Compound; Space group; Method; Remark; Energy of mixing from Sc4CS3 and Sc4CSe3 in the I4/mmm structure [meV/atom]
Sc4CSe2S; #119; r2SCAN; doubtful: the cell and its end members may not have kept one structure; 7.550